Task: estimate the r2SCAN result for silver subfluoride (Ag2F) (P-3m1) (+2% uniaxial strain along [1-100]) (remark: without LO-TO splitting).
Answer: highest zone-center phonon 259 cm-1

Task: estimate the PBE result for NbMo (Pm-3m, #221) (remark: doubtful).
Answer: mean Fermi velocity 8.193 10⁵ m/s

Task: estimate the MACE-MPA-0 (machine-learned potential) result for Ta2RuN3 (P-62m, #189).
Answer: formation energy -0.72 eV/atom

Task: estimate the EAM (force field) result for C15 ZrMo2 (Fd-3m) (+1.2% biaxial strain in the (001) plane).
Answer: energy relative to the unstrained cell 5.686 meV/atom and mean in-plane stress, positive in tension 4.156 GPa